Computed values

Crystal, Symmetry, Case, Method, Remark, Result
tetragonal CdMgCs₂P₂, P-4m2, "Ag on the Cd site (AgCd), 1 in every 8 substituted", DFT (PBEsol), -, substitution energy 0.95 eV
monoclinic GaIn₅TeSe₅, Cm, "sheet, 2 ML", HSE06+D3, -, cleavage energy 0.18 J/m2
rhombohedral In₄Sr₃O₉, R32, -, N12, -, formation energy -1.95 eV/atom
triclinic Pd₃Mg₉Sr, P-1, "neutral Pd-site vacancy (VPd) (next to 8 Mg and 2 Pd), 26-atom supercell, referenced to the pure elements", HSE06 hybrid DFT, doubtful: it includes the strain energy of another functional's geometry, formation energy 2.73 eV